Simulation summary

Task: estimate the PBE result for InGaAlP3 (space group Imm2) (remark: without LO-TO splitting).
Answer: highest-frequency Γ mode without LO–TO splitting 416 cm-1

Q: What does MACE-MPA-0 (machine-learned potential) give for ZrW2TiSi4 (space group Pm) (-1.5% biaxial strain in the (001) plane) (remark: doubtful: it relaxed to a cell whose proportions differ from the given one's by over 8%)?
A: The strain energy Es is 3.729 meV atom⁻¹ and the half-trace of the in-plane stress tensor (compression negative) is -2.617 GPa.

Q: What does PET-OMAD-S (machine-learned potential) give for AlNbC2 (space group P63mc) (remark: without LO-TO splitting)?
A: The highest-frequency Γ mode without LO–TO splitting is 780 cm-1.

Q: What does LDA give for ZrTiSi2 (space group P-6m2) (remark: doubtful)?
A: The average Fermi velocity is 3.905 10⁵ m/s.

Task: estimate the PBE result for ZrW4Ti3Si8 (space group Pm) (-1.5% uniaxial strain along [100]).
Answer: distance from Si to its farthest first-shell neighbor 2.998 Å and mean transverse normal strain 0.481 %

Task: estimate the PBE result for MgZrTa2O8 (space group Cm) (+3% biaxial strain in the (001) plane).
Answer: V/N 13.6 A^3/atom

Task: estimate the PBE result for GaAl2P2As (space group Cm) (+1% biaxial strain in the (001) plane).
Answer: lattice parameter a 20.66 Å, cell length b 3.977 Å, c 6.445 Å, crystallographic density Dx 3.267 g cm⁻³, mean nearest-neighbor separation 2.411 Å and shortest center-to-vertex distance in the Ga coordination polyhedron 2.396 Å

Q: What does PBE give for ordered Ge0.4Si0.6 (space group R3m) (+2.4% biaxial strain in the (0001) plane)?
A: The strain energy Es is 14.04 meV atom⁻¹ and the half-trace of the in-plane stress tensor (compression negative) is 4.114 GPa.

Task: estimate the optB88-vdW result for 24R-SiC (+3% biaxial strain in the (0001) plane).
Answer: directionally averaged hole effective mass (harmonic mean) 0.530 m_e
Experimentally, unstrained SiC (phase not stated) has a hole mass of 1 m_e (mean value).

Task: estimate the GFN1-xTB (tight binding) result for ordered Zr0.25Ti0.75O2 (space group C222) (+2.4% biaxial strain in the (010) plane, other dimensions held) (remark: doubtful).
Answer: me* 1.44 m_e

Q: What does HSE06@PBE give for a two-dimensional (2D) nanosheet of SnBiSbTe4?
A: The electron affinity (EA) is 4.25 eV.

Q: What does rev-vdW-DF2 give for Rb4HgP2 (space group R-3m)?
A: The directionally averaged hole effective mass (harmonic mean) is 1.869 m_e.